r2SCAN meta-GGA gives 119Sn Mössbauer spectroscopy of tetragonal Ca2Pt4GaSn3 [P-4m2, no. 115] an average Mössbauer isomer shift (IS) referenced to CaSnO3 or SnO2 of 1.60 mm/s.

r2SCAN meta-GGA predicts that 119Sn Mössbauer spectroscopy of monoclinic Sr3Ag2Sn4 [C2/m, no. 12] has an average Mössbauer isomer shift (IS) referenced to CaSnO3 or SnO2 of 2.04 mm/s.

r2SCAN meta-GGA gives the 119Sn Mössbauer spectrum of Ba2Ga5Sn3 [P-4m2] an average Mössbauer isomer shift (IS) referenced to CaSnO3 or SnO2 of 2.16 mm/s.

r2SCAN+rVV10 predicts that the 119Sn Mössbauer spectrum of Sn4SbSeS2 [P2/m] has an average Mössbauer isomer shift (IS) referenced to CaSnO3 or SnO2 of 3.34 mm/s.

r2SCAN meta-GGA gives the 119Sn Mössbauer spectrum of Ti2NiPtSn2 [Pm] an average Mössbauer isomer shift (IS) referenced to CaSnO3 or SnO2 of 1.48 mm/s.

r2SCAN+rVV10 gives the 119Sn Mössbauer spectrum of Sn4SbTeSe2 [P2/m] an average Mössbauer isomer shift (IS) referenced to CaSnO3 or SnO2 of 3.24 mm/s.

r2SCAN meta-GGA gives 119Sn Mössbauer spectroscopy of orthorhombic Sc2Ni2Sn3 [Cmcm, no. 63] an average Mössbauer isomer shift (IS) referenced to CaSnO3 or SnO2 of 1.83 mm/s.

r2SCAN meta-GGA predicts that 119Sn Mössbauer spectroscopy of monoclinic Cs3RbZn2Sn2 [Pm, no. 6] has an average Mössbauer isomer shift (IS) referenced to CaSnO3 or SnO2 of 2.00 mm/s.

r2SCAN meta-GGA predicts that 119Sn Mössbauer spectroscopy of triclinic La4Fe2Sn5 [P-1, no. 2] has an average Mössbauer isomer shift (IS) referenced to CaSnO3 or SnO2 of 1.93 mm/s.

r2SCAN meta-GGA gives 119Sn Mössbauer spectroscopy of hexagonal HfZrSnN [P-6m2, no. 187] an average Mössbauer isomer shift (IS) referenced to CaSnO3 or SnO2 of 1.97 mm/s.

r2SCAN meta-GGA predicts that 119Sn Mössbauer spectroscopy of monoclinic Ca6Ag2Sn7 [C2/m, no. 12] has an average Mössbauer isomer shift (IS) referenced to CaSnO3 or SnO2 of 2.05 mm/s.

r2SCAN meta-GGA gives the 119Sn Mössbauer spectrum of In2GaSn3 [C2/m] an average Mössbauer isomer shift (IS) referenced to CaSnO3 or SnO2 of 2.49 mm/s.